Calculated properties

Crystal & Space group & Functional & Remark & Result \\
\hline
tetragonal PdInTeO$_{6}$ & P4$_{2}$nm, no. 102 & r2SCAN & has imaginary modes & most imaginary phonon frequency -447 cm-1 \\
monoclinic CaSi(PO$_{4}$)$_{2}$ & C2/m, no. 12 & r2SCAN & has imaginary modes & most imaginary phonon frequency -82 cm-1; highest phonon frequency 1269 cm-1; highest longitudinal phonon frequency at gamma 1269 cm-1 \\
trigonal K$_{2}$Cr$_{2}$HAsO$_{10}$ & P3$_{2}$21, no. 154 & r2SCAN & has imaginary modes & most imaginary phonon frequency -845 cm-1; highest phonon frequency 1424 cm-1 \\
monoclinic LaAsS$_{3}$ & P2$_{1}$/m, no. 11 & r2SCAN & has imaginary modes & most imaginary phonon frequency -57 cm-1; highest phonon frequency 407 cm-1; highest longitudinal phonon frequency at gamma 406 cm-1 \\
orthorhombic AlGeF$_{5}$ & Immm, no. 71 & r2SCAN & has imaginary modes & most imaginary phonon frequency -168 cm-1; highest phonon frequency 751 cm-1; highest longitudinal phonon frequency at gamma 751 cm-1 \\
rhombohedral Sn$_{5}$(PO$_{4}$)$_{6}$ & R$\bar{3}$, no. 148 & r2SCAN & has imaginary modes & most imaginary phonon frequency -42 cm-1; highest phonon frequency 1251 cm-1; highest longitudinal phonon frequency at gamma 1250 cm-1 \\
CsYbCl3 & Pm-3m & r2SCAN+rVV10 & has imaginary modes & most imaginary phonon frequency -13 cm-1; highest phonon frequency 287 cm-1; highest longitudinal phonon frequency at gamma 274 cm-1 \\
trigonal MnTiWO$_{6}$ & P$\bar{3}$1c, no. 163 & r2SCAN+U & has imaginary modes & most imaginary phonon frequency -86 cm-1; highest phonon frequency 797 cm-1 \\